First-principles data

When AlN (F-43m) is measured, the band gap is 5.34 eV (zincblende). cubic aluminum nitride [F-43m] was studied in GW (G0W0 from PBE), where its calculated band gap equals 4.6 eV.
Within PW91, SnGeSi₂O₈ [Immm] is found to have a calculated band gap of 2.6 eV.
Bi2RuTiO6 [R-3] was studied in GGA-PBEsol, where its calculated band gap equals 0.3 eV.
Within GW (G0W0 from PBE), InAlPAs [Pmm2] is found to have a calculated band gap of 1.5 eV.
Within GGA-PBE, W₂SeO₉ [P4/mmm] (under 1.5 GPa) is found to have a calculated band gap of 0.0 eV.
cubic lead titanate was studied in GW (G0W0 from PBE), where its calculated band gap equals 3.0 eV.
polydymite (trinickel tetrasulfide) (+3% uniaxial deformation along [111]) was studied in optB88-vdW, where its calculated band gap equals 0.0 eV.
Within vdW-DF2, ordered Sn₀.₂₅Ge₀.₃₇₅Si₀.₃₇₅ [Cm] (-0.5% uniaxial deformation along [100]) is found to have a calculated band gap of 0.0 eV.
Within LDA, Ga7AlP3As5 [Cm] is found to have a calculated band gap of 0.7 eV.
ordered SnS₁.₇₅Se₀.₂₅ [P3m1] (+4.5% uniaxial deformation along [0001]) was studied in PBE+D3(BJ), where its calculated band gap equals 0.5 eV.
Within HSE06, ordered Al₀.₅Ga₀.₅As [Pm] is found to have a calculated band gap of 1.7 eV.
When unstrained TiO2 (rutile, P42/mnm) is measured, the band gap is 3.0 eV. titanium dioxide [P4₂/mnm] (at the lattice parameters of SnO₂) was studied in HSE03, where its calculated band gap equals 2.6 eV.
MgAg₂SiS₄ [I-4] was studied in r2SCAN+D4, where its calculated band gap equals 2.3 eV.
Within GW (G0W0 from PBE), ZrPtS₄ [P2/m] (+1% uniaxial deformation along [001]) is found to have a calculated band gap of 1.2 eV.
Within r²SCAN, ordered Hf₀.₆Zr₀.₄N [Immm] (-4.5% uniaxial deformation along [010]) is found to have a calculated band gap of 0.0 eV.
Within HSE06, a sheet of AsNbSe4 (on the lattice of AsNbS4) is found to have a calculated band gap of 0.0 eV.